Within r²SCAN, F bound to the Pt vacancy in Al2Pt (space group Fm-3m) (F at a site neighboring 2 Al) is found to have a shortest F-Al interatomic distance of 1.88 Å and a F–vacancy distance (vacancy on the nearest ideal Pt site) of 1.15 Å.
Within r²SCAN, an O atom (bonded to 2 Ga and 1 Zn; 3.28 Å from the defect) at an O vacancy holding one H (charge -1; as H on metal; the missing O was bonded to 3 Ga; nearest metals Ga at 1.8 Å, Ga at 1.9 Å, Ga at 2.3 Å, Zn at 3.1 Å and Zn at 3.2 Å) in amorphous Ga-Zn oxide (Ga:Zn = 1:1) (remark: not checked against measurements; a learned potential made the glass; metals trap two of the electrons, and in HSE06 such forms are almost never as stable as charge +1; without the cell's charged background, about 0.2 eV higher per unit of positive charge; with the core hole its sign may differ) is found to have an O 1s XPS binding energy shift (initial-state approximation) referenced to the mean of all O sites in the defect-free film of -0.28 eV and an O 1s BE shift (initial state only, same atom, defective minus pristine) of 0.10 eV.
An O atom (bonded to 1 In, 1 Ga and 1 Zn at 1.83 to 2.06 Å) in low-density amorphous InGaZnO4 (5.53 g/cm³) (non-defective cell, melt-quench realization 7) was studied in HSE06 on r2SCAN geometries (remark: such values missed their lab check; a learned potential made the glass), where its ¹⁷O quadrupole coupling constant (C_Q) equals 4.98 MHz.
The reaction Si2H6(g) → Si2H5* + H* (dissociative adsorption; Si2H5 goes to the Sn atom and H to the Ge atom) at neighbouring atoms of two dimers in one row (bare Ge and bare Sn) on clean germanium (001) surface with a 2×1 reconstruction (surface supercell of 2.56 nm²) was studied in RPBE//r2SCAN+rVV10 (remark: not checked against measurements), where its precursor-state adsorption energy before reaction (negative = bound) equals 0.41 eV and its E_rxn (product vs. separated reactants) equals -0.21 eV.
Within scalar-relativistic CCSD(T), a two-atom system of uncharged Mn and Bi in free space (zero of energy at infinitely separated atoms, lowest electronic state obtained) (remark: not checked against measurements; lacks spin-orbit coupling, which matters here; less sure, as one determinant describes the pair poorly) is found to have an interaction energy ΔE_int at 1.3 Å of 58.84 eV.
2-atom copper nucleus on α-cristobalite SiO2(101) bearing 4.9 single (non-geminal) silanols per nm² (lowest-energy structure found, unreacted with the surface) was studied in PBEsol (remark: the same calculation in r2SCAN+rVV10 missed its lab check), where its energy gain per atom on clustering of isolated adatoms (positive if clustering is favourable) equals 1.25 eV, its energy to remove one atom from the cluster as an isolated adatom equals 2.51 eV, its per-atom energy with the bulk metal as zero equals 2.22 eV and its per-atom atomization energy of the supported cluster, to free atoms and the bare surface equals 1.86 eV.
The ligand transfer F* + SiCl2(CH3)2 → Cl* + SiFCl(CH3)2, which hands Cl to a top Al atom (originally bonded to 3 O and 3 F) on fluorinated α-Al2O3(0001), with 15.3 F per nm² (1.37 nm² cell) was studied in HSE06-D3(BJ)//r2SCAN+rVV10 (remark: r2SCAN+rVV10 missed its lab check on barriers; a surface atom is also pulled from its site; the product has a lower form), where its maximum energy climb along the path through desorption, from any state to a later one equals 3.18 eV.
Within LAK on r2SCAN geometries, an O atom (bonded to 2 In and 2 Zn; 2.86 Å from the defect) at an O vacancy holding two H (charge +2; as one H on metal and a hydroxyl; the missing O was bonded to 1 In, 1 Ga and 2 Zn; nearest metals In at 1.8 Å, Zn at 2.0 Å, Zn at 2.2 Å, Ga at 2.4 Å and Zn at 3.6 Å) in amorphous indium gallium zinc oxide with an atomic ratio of In:Ga:Zn = 2:1:1 (remark: such values missed their lab check; a learned potential made the glass) is found to have a ¹⁷O quadrupole coupling constant (C_Q) of 2.45 MHz.
CH3CH(CH3)NC(CH3)NC(CH3)CH3 adsorbate on Ni-terminated δ-Ni2Si(100) (lattice axes b < a < c) was studied in optB88-vdW//rev-vdW-DF2 (remark: the same calculation in rev-vdW-DF2 missed its lab check on binding energies), where its Gibbs adsorption energy within the harmonic approximation at 200 °C and 10 Pa equals -0.90 eV, its Gibbs adsorption energy within the harmonic approximation at 300 °C and 10 Pa equals -0.57 eV and its Gibbs adsorption energy within the harmonic approximation at 400 °C and 10 Pa equals -0.25 eV.
Within ωB97M-V//PBE0-D3(BJ), the gas-phase reaction GeCl3(Me-amd) → GeCl3 + Me-amd (Me-amd: N,N'-dimethylacetamidinato) (remark: not checked against measurements; unsure, as CCSD(T) disagrees) is found to have a bond dissociation enthalpy at 298 K of 318.0 kJ mol⁻¹, a ΔG_rxn at 298 K and 1 bar of 260 kJ mol⁻¹, a ΔG_rxn at 500 K and 1 bar of 219 kJ mol⁻¹ and a ΔG_rxn at 700 K and 1 bar of 178 kJ mol⁻¹.
[Ge(H2O)4]2+ (solvent: water) (distorted seesaw, singlet) was studied in B3LYP-D4/C-PCM with no outer waters, where its r_min(Ge–O_water) equals 2.044 Å and its largest Ge–O_w bond distance equals 2.273 Å.
Within LDA on r2SCAN geometries, the I2 stacking fault on (0001) in ZnO (space group P63mc) (under 3% tensile strain along the plane's normal, counting the work against that constant stress) (remark: not checked against measurements) is found to have a fault energy per unit area of 41.9 mJ/m².
Within rev-vdW-DF2, the reaction H2O2* → 2 OH* on Rh(111) precovered with 6.0 CH3C per nm² (1.01 nm² cell) (remark: this method missed its lab check on clean surfaces' barriers) is found to have an E_a from the adsorbed reactant of 0.12 eV and an activation barrier for the back reaction starting from separately adsorbed products of 2.53 eV.
Within HSE06 on r2SCAN+rVV10 geometries, an unsupported (110) nanosheet comprising 8 cationic layers of m-HfO2 (P21/c) (38 Å² surface cell, 1 O swapped for NH on each of the top and bottom faces) (remark: not checked against measurements; sensitive to the arrangement of H; the k-mesh can miss a band edge) is found to have an average ionization potential of the two surfaces of 6.07 eV, an E_vac − E_CBM averaged over both faces of 1.30 eV and a computed band gap (counting any surface states) of 4.8 eV.
Within PBEsol (partly with r2SCAN force constants) + T-matrix and Boltzmann transport, a Pt-for-C substitution (PtC) in 3C-SiC (space group F-43m) (neutral, defect concentration 1 × 10²⁰ cm⁻³) (remark: the same calculation in r2SCAN missed its lab check; from a small supercell, whose images affect the defect strongly) is found to have a reduction in lattice thermal conductivity at 300 K of 72 % and an extra thermal resistivity at T = 300 K of 5.2 m K/kW.
Within PBE0-D3(BJ) on r2SCAN+rVV10 geometries, the reaction Si-O + H2O → Si-OH + H-O of one molecule with one Si-O bond in a-MgSiO3 (for one 1.6 Å Si–O bond chosen for a low-energy transition state, attacked Si bonded to 4 O, leaving O bonded to 1 Si and 3 Mg at 116°, 118° and 139° to that bond) (remark: barely checked against measurements; a learned potential made the glass; other bonds change too; probably about 0.2 eV too low, to judge by coupled cluster on molecules; the search is unsure in glasses with a metal; the attacked bond doesn't fully break; counted from a lower form of the glass) is found to have a ΔE‡ (relative to the separated gas molecule and glass) of 0.06 eV.
Within r²SCAN, PbSr (space group Cmcm) (r2SCAN-relaxed structure, c < a < b) is found to have a ballistic conductance per unit area across the (001) plane of 0.242 ×10¹⁵ S/m², a ballistic conductance per unit area across the (100) plane of 0.199 ×10¹⁵ S/m², a ballistic conductance per unit area across the (010) plane of 0.140 ×10¹⁵ S/m², a ballistic conductance per unit area across the (110) plane of 0.199 ×10¹⁵ S/m², a ballistic conductance per unit area across the (101) plane of 0.234 ×10¹⁵ S/m² and a ballistic conductance per unit area across the (011) plane of 0.231 ×10¹⁵ S/m².
Within r²SCAN, the 10 non-hydroxyl O atoms (those within 4 Å of the defect) at interstitial H (charge -1; as a hydroxyl; nearest metals Ga at 2.3 Å, In at 2.5 Å, In at 2.5 Å, In at 2.8 Å and Ga at 2.9 Å) in amorphous indium gallium zinc oxide with an atomic ratio of In:Ga:Zn = 3:1:1 (remark: not checked against measurements; a learned potential made the glass; it may ionize in a larger cell; metals trap two of the electrons, and in HSE06 such forms are almost never as stable as charge +1; includes a lasting rearrangement of the glass; without the cell's charged background, about 0.2 eV higher per unit of positive charge) is found to have an average initial-state O 1s BE shift vs. the same atoms in the defect-free cell of -0.18 eV.
Within HISS + one-dimensional multiphonon theory with HSE06 coupling, a N self-interstitial (N_i) in β-Si3N4 (spin-polarized, total moment 1 μB at charge state 0 and 0 μB at charge state -1, not the lowest-energy structure but a metastable one at charge state -1) (remark: other routes probably dominate; such values missed their lab check badly, and real capture can be far faster) is found to have a hole-capture cross section of the -1 charge state at 300 K, direct multiphonon process of 2.1e-21 cm².
The reaction O-H* + Hf(NMe2)4 → O-Hf(NMe2)3* + HNMe2 (Hf(NMe2)4 = tetrakis(dimethylamido)hafnium) at a full inhibitor layer of butanal (bound by butanal + H* → C4H9O*; 3.0 per nm²) on hydroxylated monoclinic ZrO2(-111) with 4.5 bridging OH nm⁻² (supercell area of 1.33 nm²) was studied in HSE06-D3(BJ)//r2SCAN+rVV10 (remark: not checked against measurements; an unconfirmed saddle), where its saddle-point energy relative to the isolated reactants equals 0.36 eV, its activation barrier from the adsorbed state equals 1.21 eV and its ΔE‡ shift of the TS level by the inhibitor (inhibited − uninhibited, best site on each) equals 3.06 eV.
interstitial H near the interface of SiO2 on Si(110) (0.1 Å into the Si from interface 2, bonded to 2 Si at charge +1, bonded to 1 Si at charge -1) was studied in HSE06 (remark: one site in one model; this method missed its lab check), where its Fermi-contact term A_iso for Si-29, atom of highest spin density, q = 0 equals -271.7 MHz.
The initial uptake of MoCl5 after the inhibitor hexafluoroacetylacetone (enol) (100 Pa; a full layer wherever it stays) on uncovered Mo(110) vs. NH2/NH-terminated amorphous Si3N4 (4.3 and 4.3 per nm² respectively) (p_precursor = 10 Pa) was studied in transition-state theory on optB88-vdW//r2SCAN+rVV10 (no better than guessing on published processes) (remark: r2SCAN+rVV10 missed its lab check on sticking probabilities; first steps on ideal surfaces, not a film's selectivity; one patch of a glass that a learned potential made; the limits are for a further step that takes 1 s or no time; the slab has a lower form; this approach missed its lab check on selectivity; uptake on Mo(110) is rough; uptake on Si3N4 is rough), where its lower limit of the common logarithm of the Mo(110)-to-Si3N4 uptake-rate ratio at 250 °C equals -1.2, its lower limit of the common logarithm of the Mo(110)-to-Si3N4 uptake-rate ratio at 400 °C equals -3.8, its lower limit of the common logarithm of the Mo(110)-to-Si3N4 uptake-rate ratio at 550 °C equals -5.5, its upper bound on log10 of the uptake-rate ratio, Mo(110) to Si3N4, at 250 °C equals 0.5, its upper bound on log10 of the uptake-rate ratio, Mo(110) to Si3N4, at 400 °C equals 0.5 and its upper bound on log10 of the uptake-rate ratio, Mo(110) to Si3N4, at 550 °C equals 0.5.
adsorption system of CHF3 on hydroxylated Y2O3(111) (bixbyite), 3.1 bridging OH nm^-2 (molecular adsorption, coverage 0.52 nm⁻²) was studied in r2SCAN+rVV10 (remark: not checked against measurements), where its binding energy to the surface (negative if bound) equals -0.59 eV.
The removal of one surface atom as RuH2(g) on RuAl(110) slab, initially bare, with H surface coverage of 23.9 atoms per square nanometre (cell area 1.00 nm²) was studied in rev-vdW-DF2//r2SCAN+rVV10 (remark: not checked against measurements; an upper bound; r2SCAN+rVV10's magnetism here may be an artefact), where its ΔE_removal at the most favorable site found, with any ligands drawn from the surface equals 6.36 eV.
the reaction Ru(cymene)(tmm)(g) + 28/3 HCHO(g) → Ru(s) + 7 C2H2(g) + 28/3 CO(g) + 37/3 H2(g) (cymene: p-cymene, tmm: trimethylenemethane) was studied in ωB97M(2) with measured sublimation enthalpies (remark: the same calculation in ωB97M-V missed its lab check), where its enthalpy of reaction at 298 K equals 15.86 eV.
A free-standing 0.18 nm thick (010) film of PtSi (space group Pnma) (1 atomic layer) was studied in PBEsol on rescaled r2SCAN geometries (remark: this method missed its lab check on elements' work functions; as cut, the layer is separate chains rather than a bonded sheet; partly reconstructed from the ideal cut), where its Φ equals 4.97 eV.
Within r2SCAN+rVV10, polar orthorhombic ZrO2 (space group Pca2_1) with 12.5% of the cations replaced by Nb and 6.25% of the anions replaced by N (cell and ions relaxed to zero stress, single Zr28Nb4O60N4 SQS cell, single-domain state, 1 along the long axis, 3 along P measured from the fluorite phase) is found to have a clamped-ion e33 of 0.66 C m⁻², an internal-strain part of the piezoelectric stress constant e33 of -2.20 C m⁻² and a frozen-ion elastic constant C33 of 433 GPa.
Within PBEsol, tetragonal MoSi2 (r2SCAN-relaxed structure) is found to have a ρ₀λ product along a (constant mean free path approximation) of 60.2 ×10⁻¹⁶ Ω m², a ρλ along the c axis at constant λ of 42.7 ×10⁻¹⁶ Ω m² and a resistivity scaling figure of merit ρλ (constant-λ approximation, from orientation-averaged σ) of 53.0 ×10⁻¹⁶ Ω m².
single Y adatom on a freestanding 1T-SnS2 monolayer was studied in rev-vdW-DF2 (remark: depends on the cell's size; such values missed their lab check), where its (-/0) CTL above the VBM equals 2.34 eV, its (-/0) CTL below the CBM equals -0.86 eV and its ε(0/-1) vs. vacuum equals -4.60 eV.
Within PBE0-D3(BJ)//ωB97X-D3(BJ), dissociative electron attachment to gas-phase BOCl yielding Cl⁻ and BO (remark: not checked against measurements) is found to have a thermochemical reaction threshold ΔE(0 K) of 1.64 eV.
Within r²SCAN, an O atom (bonded to 1 Ga and 2 Zn; 3.44 Å from the defect) at an O vacancy holding one H (charge -1; as H on metal; the missing O was bonded to 4 Zn; nearest metals Zn at 1.6 Å, Zn at 1.8 Å, Zn at 1.9 Å, Zn at 2.1 Å and Zn at 2.9 Å) in amorphous Ga-Zn oxide (Ga:Zn = 1:2) (remark: such values missed their lab check; a learned potential made the glass; it may ionize in a larger cell; metals trap two of the electrons, and in HSE06 such forms are almost never as stable as charge +1) is found to have a ¹⁷O quadrupole coupling constant (C_Q) of 3.91 MHz and a quadrupole asymmetry parameter η of 0.85.
Ag_Mo point defect in suspended monolayer 2H-MoS2 was studied in HSE06 (remark: such sites, shapes and spins missed their lab check), where its total spin moment, charge state +1 equals 0.0 μB, its minimum Ag–S distance for defect charge +1 equals 2.46 Å, its Bader charge of the Ag atom in charge state +1 equals 0.39 e, its total spin moment, charge state 0 equals 1 μB, its minimum Ag–S distance for defect charge 0 equals 2.47 Å and its Bader charge of the Ag atom in charge state 0 equals 0.40 e.